Simulation summary

GeSi<sub>11</sub> (P-4m2, tetragonal) by DFT (r2SCAN) → lattice constant a 3.859 Å, lattice constant c 16.36 Å, density 2.600 g/cm³, mean distance to the nearest neighbour 2.360 Å